Computed values

Compound & Space group & Theory & Remark & Result \\
\hline
YNbO4 (yttrium niobate) & P21/c & PBEsol & doubtful & average electron effective mass 0.66 m₀ \\
Mn2S3 (manganese(III) sulfide) & R-3c & PBE & not the ground state & computed bandgap energy 0.00 eV \\